transition state for the gas-phase ligand-exchange reaction RuHCl₃ + BH₃ → RuH₂Cl₂ + BH₂Cl, triplet-state reaction, step 2 out of 2 | ωB97X-D3(BJ) | interatomic distance R(Ru-Cl) for the bond cleaved during the reaction 2.44 Å | Mayer bond order of the Ru–Cl bond broken in the reaction 0.51 | interatomic distance R(B-H) for the bond cleaved during the reaction 1.31 Å | Mayer bond order of the B–H bond broken in the reaction 0.63 | r_Ru–H (bond formed during the reaction) 1.80 Å | bond order (Mayer) of the Ru–H bond formed on going from reactants to products 0.31